Crystal; Case; Method; Mixing energy relative to isostructural NbWS₂Se₂ and NbWS₂Te₂ sheets [meV per atom]
ordered NbWS₂Te₀.₅Se₁.₅; 2D sheet; MACE-MPA-0 (machine-learned potential); -2.309